{"compound": "the reaction Ir(MeCp)(chd)* → Ir(MeCp)* + chd* on Ir(111)", "system": "chd: 1,3-cyclohexadiene", "method": "optB88-vdW//rev-vdW-DF2", "remark": "the same calculation in rev-vdW-DF2 missed its lab check; the path may rise further; only an estimate, as no saddle converged", "activation barrier from the adsorbed reactant [eV]": 1.42, "energy of the transition state relative to the gas-phase reactant [eV]": 0.15}
{"compound": "reaction Ti(CH3CH(CH3)O)* → Ti(CH3C(CH3)O)* + H* on Si-terminated C54-TiSi2(111)", "method": "rev-vdW-DF2", "remark": "this method missed its lab check; the barrier may be too low, as DFT didn't follow the whole path; the saddle is mainly another motion than the bond's breaking", "activation barrier from the adsorbed reactant [eV]": 1.13}
{"compound": "CH2C(CH)CH2* → CH2C(CH)CH* + H* step on ruthenium/silicon-terminated CsCl-type RuSi(110)", "method": "rev-vdW-DF2", "remark": "this method missed its lab check", "activation barrier from the adsorbed reactant [eV]": 0.85}
{"compound": "the reaction CHNH2* → CNH2* + H* on Al-terminated Al3Ti(110)", "method": "optB88-vdW//rev-vdW-DF2", "remark": "the same calculation in rev-vdW-DF2 missed its lab check", "activation barrier from the adsorbed reactant [eV]": 0.63}
{"compound": "reaction H2* → 2 H* on Si-terminated CoSi2(111) precovered with 16.1 Si per nm²", "system": "surface cell area 1.12 nm²", "method": "rev-vdW-DF2", "remark": "this method missed its lab check on clean surfaces' barriers", "activation barrier from the adsorbed reactant [eV]": 0.75, "reverse activation barrier from the separately adsorbed products [eV]": 1.49, "energy of the transition state relative to the gas-phase reactant [eV]": 0.71}
{"compound": "HCN_ads → CH_ads + N_ads on silicon-terminated NiSi2(111)", "method": "optB88-vdW//rev-vdW-DF2", "remark": "the same calculation in rev-vdW-DF2 missed its lab check; only an estimate, as no saddle converged", "activation barrier from the adsorbed reactant [eV]": 2.09, "energy of the transition state relative to the gas-phase reactant [eV]": 1.23}
{"compound": "CH3C(C)CHC(CH3)CH2O(ads) → CH3C(C)CHC(CH3)CHO(ads) + H(ads) on the Ru(10-11) surface", "method": "r²SCAN+rVV10//rev-vdW-DF2", "remark": "the same calculation in rev-vdW-DF2 missed its lab check", "activation barrier from the adsorbed reactant [eV]": 0.60}
{"compound": "reaction (Cp)* → CHCHCHCHCH* on Ni/Si-terminated NiSi(111)", "method": "optB88-vdW//rev-vdW-DF2", "remark": "the same calculation in rev-vdW-DF2 missed its lab check", "activation barrier from the adsorbed reactant [eV]": 1.65}
{"compound": "CH3CHNHCH3_ad → CH3CNHCH3_ad + H_ad on δ-Ni2Si (100) (Ni-terminated, axes b < a < c)", "method": "RPBE//rev-vdW-DF2", "activation barrier from the adsorbed reactant [eV]": 0.73}
{"compound": "splitting of surface-bound NiCl into adsorbed nickel and chlorine atoms on Ni(111)", "method": "RPBE//rev-vdW-DF2", "activation barrier from the adsorbed reactant [eV]": 0.37}
{"compound": "surface reaction CH2CH_ads → CH2C_ads + H_ads on CoSi(100), Co/Si termination", "method": "rev-vdW-DF2", "remark": "this method missed its lab check", "activation barrier from the adsorbed reactant [eV]": 1.19}
{"compound": "CCHC(C)O(ads) → CCC(C)O(ads) + H(ads) on the Mo(110) surface", "method": "r²SCAN+rVV10//rev-vdW-DF2", "remark": "the same calculation in rev-vdW-DF2 missed its lab check", "activation barrier from the adsorbed reactant [eV]": 0.98}
{"compound": "Ti(C2H5)Br3* ⟶ Ti(C2H4)Br3* + H* at the Al-terminated (110) facet of γ-phase TiAl", "method": "optB88-vdW//rev-vdW-DF2", "remark": "the same calculation in rev-vdW-DF2 missed its lab check; further bonds break past the saddle", "activation barrier from the adsorbed reactant [eV]": 0.95}
{"compound": "the reaction CH2NC* → CH2* + CN* on Cu(111)", "method": "optB88-vdW//rev-vdW-DF2", "remark": "the same calculation in rev-vdW-DF2 missed its lab check", "activation barrier from the adsorbed reactant [eV]": 1.18}
{"compound": "reaction Si2H6* → 2 SiH3* on Si-terminated MnP-type RhSi(011) (axes b < a < c)", "method": "RPBE//rev-vdW-DF2", "remark": "the barrier may be far too high, as the path may not begin at the reactant's lowest pose; only an estimate, as no saddle converged", "activation barrier from the adsorbed reactant [eV]": 0.61, "energy of the transition state relative to the gas-phase reactant [eV]": 0.70}
{"compound": "Mo(HCl)(NH2)Cl2* → Mo(NH2)Cl2* + HCl* on the Mo/N-terminated β-Mo2N(001) surface", "method": "optB88-vdW//rev-vdW-DF2", "remark": "the same calculation in rev-vdW-DF2 missed its lab check; the barrier may be far too high, as the path may not begin at the reactant's lowest pose; further bonds break past the saddle", "activation barrier from the adsorbed reactant [eV]": 0.59}